CuPt-ordered In₀.₅Ga₀.₅P
functional: LDA
energy difference ΔE with respect to the P4̄m2 phase: 9.61 meV per atom